Computed values

Mg2Zr2CoPdIn2 (P-4m2); DFT-LDA; D(E) averaged from about 0.2 eV below to about 0.2 eV above E$_{F}$: 0.418 states/eV per atom
CdAu$_{3}$ (I4/mmm, tetragonal), +1% uniaxial strain along [110]; BEEF-vdW; D(E) averaged from about 0.2 eV below to about 0.2 eV above E$_{F}$: 0.295 states/eV per atom; average electron speed at the Fermi level: 13.48 10⁵ m/s; ΔE vs. the undeformed cell: 0.337 meV atom⁻¹; axial stress under uniaxial loading (tensile positive): 0.511 GPa
InAu$_{2}$RhLa$_{4}$ (R$\bar{3}$m, rhombohedral), at 1.5 GPa; r2SCAN meta-GGA; D(E) averaged from about 0.2 eV below to about 0.2 eV above E$_{F}$: 0.609 states/eV per atom
Ni$_{2}$Ir$_{2}$Ge$_{3}$Si (Pm, monoclinic); TPSS; D(E) averaged from about 0.2 eV below to about 0.2 eV above E$_{F}$: 0.256 states/eV per atom
GaCoU (P$\bar{6}$2m, hexagonal), +1.6% biaxial strain in the (0001) plane; DFT-LDA; D(E) averaged from about 0.2 eV below to about 0.2 eV above E$_{F}$: 1.562 states/eV per atom; spin polarisation near the Fermi level: 51.01 %; largest on-site spin moment: 0.951 μ_B
Lu$_{3}$S$_{4}$ (C2/m, monoclinic); PBEsol+SOC; D(E) averaged from about 0.2 eV below to about 0.2 eV above E$_{F}$: 0.239 states/eV per atom
Ir$_{3}$Si (I4/mcm, tetragonal), -3% biaxial strain in the (110) plane, other dimensions held; DFT (PBEsol); D(E) averaged from about 0.2 eV below to about 0.2 eV above E$_{F}$: 0.509 states/eV per atom; ΔE vs. the undeformed cell: 66.24 meV atom⁻¹; average in-plane normal stress (+ tensile, − compressive): -27.57 GPa
NiPd$_{2}$Si$_{4}$ (C2/m, monoclinic), +1.6% uniaxial strain along [100], other dimensions held; DFT-LDA; D(E) averaged from about 0.2 eV below to about 0.2 eV above E$_{F}$: 0.345 states/eV per atom